First-principles data

At the r2SCAN+rVV10 level, the reaction PH3(g) → PH2* + H* (dissociative adsorption) at the two atoms of one dimer (bare Si and bare Si) on otherwise Cl-covered Si(001)-2×1 (2.36 nm² cell) shows a d(P-Si) of the new bond, product of 2.27 Å and a d(H-Si) of the new bond, product of 1.49 Å.